Computed values

| compound | space group | case | functional | DOS near EF (about ±0.2 eV) [states/eV per atom] |
|---|---|---|---|---|
| LaPt2ZnSi | P4/nmm | (100) surface plane, 8.4 Å film | vdW-DF2 | 0.644 |
| ScPd2Ga | P63/mmc | (11-20) surface, 10.6 Å film | DFT-PBEsol | 0.599 |